Within DFT (r2SCAN), Cl interstitial migration in orthorhombic rhodium silicide in Pnma, no. 62 (at rest Cl takes a site of Si and pushes that atom out, at the highest saddle for diffusion along [010], Cl next to 3 Si and 2 Rh, host Si displaced off the lattice sites) is found to have a vibrational energy ħω of Cl in the fixed host (lower of two modes across the path) of 25 meV and a vibrational energy ħω of Cl in the fixed host (higher of two modes across the path) of 44 meV.